crystal; case; functional; result
H-Si(111) surface with each top Si atom singly terminated; etch step (*Si)GeCl3 → *SiCl + GeCl2(g) (GeCl2 leaving), in-plane cell area of 1.15 nm²; r2SCAN+rVV10; "change in surface-normal dipole per cell at the TS vs. the pre-reaction surface (outward positive) -0.12 e Å; partial atomic charge (Hirshfeld) of the reacting Si in the transition structure 0.08 e; partial atomic charge (Hirshfeld) of the reacting Ge in the transition structure 0.26 e; partial atomic charge (Hirshfeld) of the reacting Cl in the transition structure -0.08 e; Δμ per cell along the outward normal (final minus initial surface, any gaseous product removed) 0.29 e Å"
α-cristobalite SiO2(101) with 4.9 single silanols per nm²; etch step (*CH2)SiF2(CH3) + HF(g) → *CH3 + SiF3(CH3)(g) (HF breaking the last Si-C back bond), 1.63 nm² cell; r2SCAN+rVV10; Δμ per cell along the outward normal (final minus initial surface, any gaseous product removed) 0.18 e Å